Formula & Space group & System & Method & Remark & Result \\
\hline
HCOOH* dissociation to CHOH* + O* on N(CH$_{3}$)$_{2}$/Mo(321) with 3.6 N(CH$_{3}$)$_{2}$ species/nm² & - & 1.11 nm² cell & harmonic transition-state theory on RPBE//rev-vdW-DF2 & any barrier to entering the layer is left out & log₁₀ of the reaction probability per gas-surface collision at 300 °C, without blocking by the layer -7.3 \\
glassy GeSe & - & reaction Ge-Se + CH3OH → Ge-OCH3 + H-Se of one molecule with one Ge-Se bond, lowest found in a search over such bonds & PBE0-D3(BJ) on r2SCAN+rVV10 geometries & the same calculation in r2SCAN+rVV10 missed its lab check on reaction energies; a learned potential made the glass & overall reaction energy from the free gas molecule and guest-free glass to the product (negative if downhill) 0.43 eV \\
isolated slab with 2 metal-atom layers built from bulk ferroelectric Pca21 ZrO$_{2}$ in the (001) orientation & - & polar axis c, 1×2 cell, with 1 × (O²⁻ added on the positive face and O²⁻ taken off on the negative face) per 53 Å² cell, faces named by its polarization as cut & one-shot HSE06 on r2SCAN+rVV10 orbitals and geometries & not checked against measurements; the film left that phase as it relaxed, and what it became depends on the search & slab energy in excess of the bulk crystal divided by the total area of both surfaces 1.026 J/m2; relative energy ΔE referenced to monoclinic P21/c bulk 917.5 meV per cation \\
HfHCpCl adsorbed on Hf/N-terminated HfN(100) & - & - & rev-vdW-DF2 & - & q$_{Bader}$(ads) -0.43 e; change in work function due to adsorption of one adsorbate per 1.03 nm² 0.16 eV; highest harmonic vibrational frequency of the adsorbate 3149 cm^-1 \\
alpha-quartz GeO2 & P3121 & Al on Ge's site next to interstitial H, charge 0, C1 symmetry, local vibrational mode: the highest of 6, mainly a stretch of O-H & PBEsol at r2SCAN's lattice & - & harmonic vibrational frequency 3178 cm^-1 \\
amorphous In-Ga oxide (In:Ga = 1:2) & - & O atom (of a hydroxyl; neighbours Ga at 1.96 Å (which has 5 O), In at 2.17 Å (6 O), In at 2.64 Å (7 O); H at 1.000 Å; 1.0 Å from the defect) at an O vacancy holding two H (charge +2; as one H on metal and a hydroxyl; the missing O was bonded to 1 In and 2 Ga; nearest metals Ga at 1.9 Å, In at 2.2 Å, Ga at 2.5 Å, Ga at 2.8 Å and Ga at 3.6 Å) & LAK on r2SCAN geometries & such values missed their lab check; a learned potential made the glass & ¹⁷O NMR quadrupolar coupling parameter C_Q 4.60 MHz; quadrupolar asymmetry 0.85 \\
Ga-Zn-O in the amorphous phase (Ga:Zn at. ratio 2:1) & - & Zn atom (bonded to 4 O; to 5 O without the defect; 2.83 Å from the defect) at an O vacancy holding two H (charge +2; as one H on metal and a hydroxyl; the missing O was bonded to 2 Ga and 1 Zn; nearest metals Ga at 1.7 Å, Zn at 2.0 Å, Ga at 2.5 Å, Zn at 2.9 Å and Ga at 3.1 Å) & LAK on r2SCAN geometries & such values missed their lab check; a learned potential made the glass; includes a lasting rearrangement of the glass & nuclear quadrupole coupling constant C_Q of ⁶⁷Zn 24.9 MHz \\
half-monolayer O on W(110), (2×1) structure with O in threefold-coordinated hollow sites & - & recoil ejection of O from the surface, kick 25° from the outward normal at a random open azimuth to the O atom, which has 3 O-W bonds to the surface and is outermost, 1.13 nm² cell at 0 K & PBEsol on r2SCAN geometries & the same calculation in r2SCAN missed its lab check on differences between elements' cohesive energies & unrelaxed removal energy of neutral O (all atoms fixed) 7.95 eV \\
c-BN & - & $\mathrm{H_{i}}$-$\mathrm{Va_{B}}$ associate, charge 0, spin 1, about C3v symmetry, nucleus: B with 4 N at 1.56 Å, 2.89 Å from the atom with the most spin, mean of 3 alike & r2SCAN on HSE06 geometries & - & nuclear quadrupole coupling constant of ¹¹B -0.01 MHz; atomic spin population (Voronoi partitioning) -0.002 electrons \\
reaction Rh(C2H4)2(Cp)* + H* → Rh(C2H4)2* + CpH* on Rh(111) precovered with 12.7 H per nm² & - & 1.57 nm² cell & rev-vdW-DF2 & this method missed its lab check on clean surfaces' barriers; the barrier may be too high, as the path starts above the reactants' lowest state; only an estimate, as no saddle converged & activation energy relative to the separately adsorbed reactants 2.09 eV \\
wurtzite-phase Al$_{0.67}$Sc$_{0.33}$N(0001) layer between two molybdenum (110) contacts held at the same potential & - & 8 cation planes thick, ordered alloy with zigzag chains of the rarer cation, bcc Mo strained to fit the film, single domain, with 1/3 O added for each outermost cation at its top interface, polarized toward the top interface & LDA on r2SCAN+rVV10 geometries & not checked against measurements; an interface reacted & change in conduction band offset at the top electrode relative to the stoichiometric interface -0.18 eV \\
CH$_{3}$CH$_{2}$I adsorbed on Ir(111) precovered with 2.5 Me-amd per nm² & - & 1.61 nm² cell, Me-amd: N,N'-dimethylacetamidinate & optB88-vdW//rev-vdW-DF2 & the same calculation in rev-vdW-DF2 missed its lab check on clean surfaces; the clean surface's cell may differ in width & ΔE$_{ads}$ relative to the clean surface (positive = weaker adsorption) 0.33 eV \\
ferroelectric Pca2_1 HfO$_{2}$(111) film sandwiched between Ru(0001) electrodes under short-circuit conditions & - & 6 cation planes thick, hcp Ru strained to fit the film, abrupt single-domain model, polarization counted from cubic fluorite, with 1/2 O removed and 1/2 F added for each outermost cation at its top interface, polarized toward the top interface, at the interface that the polarization points away from & r2SCAN+rVV10 & not checked against measurements & number of contacts per unit area between film O and electrode Ru atoms 11.1 per nm²; min. contact length (film O to electrode Ru) 1.98 Å; interatomic distance averaged over O(film)···Ru(electrode) contacts 2.21 Å; number of contacts per unit area between film Hf and electrode Ru atoms 33.4 per nm²; min. contact length (film Hf to electrode Ru) 2.97 Å; interatomic distance averaged over Hf(film)···Ru(electrode) contacts 3.44 Å \\
C$_{2}$H$_{2}$* → 2 CH* step on the Al/Co-terminated CoAl(110) surface at a precoverage of 4.4 CO per nm² & - & 0.91 nm² cell & rev-vdW-DF2 & - & breaking C–C bond length in the transition state 2.15 Å; rigid-slab imaginary frequency at the first-order saddle point, given as a positive number 303 cm^-1; total net Bader charge of the adsorbed species in the TS geometry -1.98 e; ZPVE correction to the forward barrier height -0.08 eV \\
transition state for conversion of Ti(CH$_{3}$)Cl$_{3}$ and CH$_{3}$OH into Ti(CH$_{3}$O)(CH$_{3}$)Cl$_{2}$ and HCl by homogeneous vapor-phase protonolysis & - & singlet path & ωB97X-D3(BJ) & - & interatomic distance R(H-Cl) of the incipient bond 1.45 Å; Mayer bond order of the incipient H···Cl bond 0.65 \\
α-cristobalite SiO$_{2}$(101) surface with 4.9 single silanol groups/nm² & - & reaction Ta-O-H* + LaCp3 → Ta-O-La(C5H5)2* + CpH (next cycle's ligand exchange; following O-H* + TaCl5 → O-TaCl4* + HCl and then O-TaCl4* + H2O → O-TaCl3(OH)* + HCl and then O-TaCl3(OH)* + H2O → O-TaCl2(OH)2* + HCl and then O-TaCl2(OH)2* + H2O → O-TaCl(OH)3* + HCl and then O-TaCl(OH)3* + H2O → O-Ta(OH)4* + HCl; the grafted Ta is bonded to one O and one OH of the surface), 1.63 nm² cell & RPBE//r2SCAN+rVV10 & not checked against measurements & pre-reaction adsorption energy (negative = energetically favorable) 0.06 eV; overall reaction energy ΔE (isolated reactants → isolated products) -0.26 eV; overall reaction energy at the most favourable site found (isolated reactants → isolated products) -0.34 eV; ΔE$_{rxn}$ from separated reactants to products still adsorbed on the surface -0.03 eV; energy cost of releasing the product molecule from the surface into the gas phase -0.23 eV \\
wurtzite GaN & P63mc & Sc on Ga's site next to a vacancy of N, charge +2, spin 1/2, about Cs symmetry, nucleus: Ga with 4 N at 1.92 to 1.98 Å, 6.35 Å from the atom with the most spin, mean of 2 alike & PBEsol on HSE06 geometries & rough, as it's sensitive to the k-mesh; the isotropic part lacks core polarization & Fermi contact term for ⁶⁹Ga 26.0 MHz; anisotropic part (A∥ − a$_{iso}$)/2 of the ⁶⁹Ga hyperfine interaction 1.46 MHz \\
Ge(110):H (1 H per top Ge) & - & etch step (*Ge)(*GeH)GeF2 + HF(g) → (*GeH)GeF3 + *GeH (HF breaking the Ge-Ge back bond; once the site has reacted with 1 HF), 1.36 nm² cell & HSE06-D3(BJ)//r2SCAN+rVV10 & not checked against measurements & energy of adsorption before reaction (negative = favourable) -0.36 eV; E$_{rxn}$ (product minus isolated reactants) -0.44 eV \\
Si dangling bond plus Br, back-bonded to two Si and one O, near the interface of a HfO$_{2}$/SiO$_{2}$ stack on Si(001) & - & 0.5 Å into the Si from interface 4, the lower (001) face of Si against SiO2 & r2SCAN meta-GGA & one site in one model; shallow levels aren't counted; a lower structure may be missing; its depth differs with its charge & equilibrium charge state for any Fermi level position in the Si gap 0.00 e \\
reaction cyclo[CH(SiCl$_{3}$)CHCHCHCH]* → cyclo[CH(SiCl$_{2}$)CHCHCHCH]* + Cl* on Si-terminated ZrSi$_{2}$(021) (axes c < a < b) & - & - & r2SCAN+rVV10//rev-vdW-DF2 & not checked against measurements & energy of reaction with all species adsorbed separately -0.76 eV \\
scission of surface-bound SiH$_{3}$SiH$_{2}$SiH$_{2}$ into surface-bound SiH$_{3}$SiH$_{2}$ and SiH$_{2}$ on the Co/Si termination of CoSi$_{2}$(110) & - & - & optB88-vdW//rev-vdW-DF2 & the same calculation in rev-vdW-DF2 missed its lab check; a bond is so stretched that an adsorbate may be little more than its pieces; the barrier may be far too high, as the path may not begin at the reactant's lowest pose & activation energy from the adsorbed reactant 0.50 eV \\
entrance-channel complex of the protolysis NbI5(g) + (CH3)2NNH2(g) → Nb(CH3N(CH3)NH)I4(g) + HI(g) & - & S = 0 & ωB97M-V//ωB97X-D3(BJ) & not checked against measurements & relative enthalpy at 298 K (vs. separated reactants) -95.7 kJ/mol \\
CH$_{3}$ adsorbed at Al/Ni-terminated NiAl(110) with 1.2 nm⁻² of pre-adsorbed iPr-amd & - & 1.64 nm² cell, iPr-amd: N,N'-diisopropylacetamidinate & optB88-vdW//rev-vdW-DF2 & the same calculation in rev-vdW-DF2 missed its lab check on clean surfaces & adsorption energy E$_{ads}$ (negative = bound) -1.52 eV \\
fourth intermediate in the aqueous cleavage of the Si-N bond of Si(NH2)2-NH in the ring Si(NH2)2NH(SiH2NH)3 (a cluster model of silicon nitride) by acid hydrolysis with H3O⁺ & - & 3 further explicit waters, etchant at 1 mol/L, associative path; at this point: adduct & ωB97M-V/SMD//B3LYP-D4 & - & Wiberg bond order between the central Si and the leaving N 0.44; IAO-derived charge of the silicon center 1.74 e; intrinsic atomic orbital (IAO) charge of the departing nitrogen -0.94 e; Si–O Wiberg index for the newly created bond 0.74 \\